Mg2La2Ag3AuGa2 (C2, No. 5) by r2SCAN → mean distance between the gallium site and the 8 closest atoms 2.871 Å